Calculated properties

crystal & symmetry & case & functional & remark & result \\
\hline
hydroxylated h-La$_{2}$O$_{3}$(0001) with 10.0 OH nm⁻² & - & F atom (bonded to La of the surface; accepting 3 H bonds from O) of reacted HF (split into F (on La) and H (on O)), adsorbed at a surface density of 0.83 × 10¹⁴ per cm² & r2SCAN+rVV10 & one of several forms of this termination; the surface is metastable, as it has a lower form; other products may be lower & bond length between adsorbate F and surface La 2.48 Å; minimum H-to-acceptor distance in H-bonds accepted from oxygen donors 1.57 Å; height h above the top non-H atom of the adsorbate-free slab 0.7 Å \\
a-InZnO (In:Zn = 1:1) & - & O atom (bonded to 1 In and 2 Zn; 3.74 Å from the defect) at an O vacancy (charge 0; the missing O was bonded to 1 In and 2 Zn; nearest metals Zn at 1.4 Å, Zn at 1.7 Å, In at 1.9 Å, Zn at 3.4 Å and Zn at 3.5 Å) & LAK on r2SCAN geometries & such values missed their lab check; a learned potential made the glass & electric quadrupole coupling constant C_Q of the O-17 nucleus 4.48 MHz \\
ZrSiO4 & I41/amd & F on O's site next to a vacancy of O, in its lowest form at each charge & hybrid DFT (HSE06) & not checked against measurements & relaxation volume (charge state +3, electron reservoir at the VBM) 5.3 Å³; relaxation volume for q = +3, E$_{F}$ at the CBM 18.5 Å³; dΔE_f/dε for (001) in-plane biaxial strain (positive in tension), q = +3, ε$_{F}$ = 0 at the VBM -92 meV/%; strain derivative of the defect formation energy for uniaxial stress along [100] (tensile strain positive), charge state +3, E$_{F}$ at the VBM, minimum over defect orientations -81 meV/%; strain coefficient of the formation energy (tension positive) for uniaxial loading along [100] with free lateral relaxation, most positive over orientations, charge +3, Fermi level at E$_{V}$ -7 meV/% \\
amorphous Al2O3 on amorphous In3GaZn2O8 & - & O vacancy with added N (charge +1; 0.1 Å into the amorphous In3GaZn2O8 from the interface; nearest its centre are N at 0.0 Å, O at 1.5 Å and Al at 1.9 Å) in a stack & PBEsol on HSE06 geometries & atoms' shifts narrowly missed their lab check; one small model of the interface & change in O 1s binding energy on introducing the defect (initial-state model, single-atom value, 3rd highest among 3 kinds of site 2.7 Å from the defect centre) 0.05 eV; initial-state O 1s core-level shift (CLS) in binding energy due to the defect for a single atom at 2.7 Å from its centre (2nd highest in value of 3 inequivalent sites there) 0.48 eV; defect-induced O 1s XPS binding energy shift in the initial-state approximation for the one atom of the highest-valued of 3 types located 2.7 Å from the center of the defect 0.55 eV; O 1s ΔBE due to the defect (initial state, single atom, r = 2.9 Å from the defect centre) 0.27 eV; change in O 1s binding energy on introducing the defect (initial-state model, 2-atom average at 3.0 Å from the defect centre) 0.23 eV; O 1s ΔBE due to the defect (initial state, single atom, r = 3.3 Å from the defect centre) 0.32 eV \\
the reaction 3 MoO2Br2(g) + 4 N2H4(g) → Mo(s) + 2 MoOBr3(g) + 4 H2(g) + 4 N2(g) + 4 H2O(g) & - & - & r2SCAN+rVV10//rev-vdW-DF2 & this method missed its lab check, putting depositions too far uphill & reaction energy without zero-point or thermal corrections -0.38 eV; free energy change of the reaction at 200 °C, 1 bar of each gas -6.22 eV; free energy change of the reaction at 300 °C, 1 bar of each gas -7.19 eV; free energy change of the reaction at 400 °C, 1 bar of each gas -8.17 eV \\
acidic hydrolysis of Si(OH)$_{3}$-F with H$_{3}$O⁺ in aqueous solution (Si–F bond scission) & - & 6 additional explicit H₂O, etchant at 1 mol L⁻¹, associative reaction path & ωB97M-V/SMD//B3LYP-D4 & this method missed its lab check; probably too high, as the hydronium must stay beside the bond & gas-phase electronic contribution to ΔG‡ at 25 °C -3.9 kJ mol⁻¹; implicit solvation contribution to the free energy barrier at 25 °C 8.7 kJ mol⁻¹; zero-point vibrational energy (ZPVE) contribution to the Gibbs energy of activation at 25 °C 12.3 kJ mol⁻¹; thermal enthalpy correction to ΔG‡ (excluding ZPE) at 25 °C -7.4 kJ mol⁻¹; entropic contribution (−TΔS‡) to the Gibbs free energy of activation at 25 °C 67.4 kJ mol⁻¹ \\
gas-phase ion-pair formation e⁻ + SeCl(NEt2) → SeCl⁻ + NEt2⁺ (rearranged) + e⁻ & - & - & r2SCAN-D4//ωB97X-D3(BJ) & not checked against measurements & thermodynamic threshold energy at 0 K 5.09 eV \\
amorphous In-Ga-Zn oxide (In:Ga:Zn = 4:1:1) & - & O atom (bonded to 3 In and 1 Ga; 2.84 Å from the defect) at an O vacancy holding one H (charge -1; as H on metal; the missing O was bonded to 3 In; nearest metals In at 1.4 Å, In at 2.2 Å, In at 2.6 Å, In at 3.6 Å and Ga at 3.8 Å) & LAK on r2SCAN geometries & such values missed their lab check; a learned potential made the glass; metals trap two of the electrons, and in HSE06 such forms are almost never as stable as charge +1; includes a lasting rearrangement of the glass & electric quadrupole coupling constant C_Q of the O-17 nucleus 2.12 MHz \\
C on Hf's site near the interface of monoclinic HfO2(001) on amorphous SiO2 & - & 0.4 Å into the monoclinic HfO2 from interface 2, at a site bonded to 7 O, Fermi level at the VBM of monoclinic HfO2, against graphite and hcp Hf & HISS & one site in one model; includes a wider rearrangement of the stack; its depth differs with its charge; a hybrid's energy for a metal is a doubtful reference; not checked against measurements & E$_{f}$ (q = -2) 18.61 eV \\
mixed H/Br-terminated Ge(100)-(2×1), made from the one-H-per-dimer-atom surface by replacing 6.3 H per nm² with Br & - & removal of one surface atom as GeBr2(g), surface area of 1.28 nm² per cell & RPBE//r2SCAN+rVV10 & not checked against measurements; an upper bound & ΔE$_{rem}$ (minimum over sites found, any ligands supplied by the surface) 1.63 eV \\
amorphous In-Ga oxide (In:Ga = 1:2) & - & O atom (bonded to 1 In and 2 Ga; 3.88 Å from the defect) at an O vacancy (charge +2; the missing O was bonded to 1 In and 2 Ga; nearest metals Ga at 1.8 Å, In at 2.1 Å, Ga at 2.6 Å, Ga at 3.2 Å and In at 3.3 Å) & LAK on r2SCAN geometries & such values missed their lab check; a learned potential made the glass; includes a lasting rearrangement of the glass & electric quadrupole coupling constant C_Q of the O-17 nucleus 6.09 MHz \\
reaction Mo(CH3NCH2)(N(CH3)2)* → Mo(N(CH3)2)* + CH3NCH2* on Si-terminated Mo5Si3(110) & - & - & harmonic transition-state theory on RPBE//rev-vdW-DF2 & - & log₁₀ of the forward rate constant k$_{f}$ (s⁻¹) at 200 °C 2.9; log₁₀ of the forward rate constant k$_{f}$ (s⁻¹) at 300 °C 4.8; log₁₀ of the forward rate constant k$_{f}$ (s⁻¹) at 400 °C 6.0; log10 of the backward rate constant in site⁻¹ s⁻¹ at 300 °C and unit coverages 1.6 \\
adsorbate-free NiAl(110) & - & ordered monolayer of the carboxylic acid C8H8O2 (R-COOH → RCOO* + ½ H2, R = benzyl) & r2SCAN+rVV10 on rev-vdW-DF2 geometries & not checked against measurements; a small difference, which magnifies errors & differential reaction energy per molecule from 3.46 to 4.33 molecules/nm² (negative = favorable) -1.7 eV \\
rhombohedral LAO & - & O-site F next to the H interstitial ($\mathrm{F_{O}}$–$\mathrm{H_{i}}$), charge 0, atom: F with 1 Al at 1.85 Å, 1 O at 2.34 Å and 3 La at 2.35 to 3.13 Å, part of the defect & r2SCAN ΔSCF & such values missed their lab check, which had only other elements & F 1s core-level shift with respect to F_O in the +1 charge state -1.07 eV; initial-state contribution to the F 1s core-level shift relative to substitutional F on the O site in charge state +1 -1.00 eV; core-hole screening contribution to the F 1s binding-energy shift with respect to substitutional F_O with charge +1 -0.07 eV \\
bare Ag(111) surface & - & ordered monolayer of the sulfonic acid C6H6O3S (R-SO3H → RSO3* + ½ H2, R = phenyl), 4.63 molecules per square nanometre, with 2 in the computational cell & BEEF-vdW on rev-vdW-DF2 geometries & this kind of calculation missed its lab check; such changes were mostly too negative & Φ$_{coated}$ − Φ$_{uncoated}$ -0.88 eV \\
decomposition of AlH(CH$_{3}$)$_{2}$* to Al(CH$_{3}$)$_{2}$* + H* over Al/Sc-terminated Al$_{3}$Sc(111) in the presence of coadsorbed N(CH$_{3}$)$_{2}$ (4.3 nm⁻²) & - & in-plane cell area 1.16 nm² & harmonic transition-state theory on RPBE//rev-vdW-DF2 & any barrier to entering the layer is left out & log10 γ (reaction probability per gas-phase collision with the surface, no blocking by the layer, 300 °C) -6.6 \\